Simulation summary

We ran DFT-HSE06 on Ba3Tm2O6 (I4/mmm) (remark: 4f levels left out) and found that its theoretical minimum vertical gap between the valence and conduction bands is 3.90 eV and its theoretical band gap including spin-orbit coupling is 3.91 eV.

We ran DFT-HSE06 on CrSnSe₃ (R-3, no. 148) and found that its theoretical minimum vertical gap between the valence and conduction bands is 1.42 eV.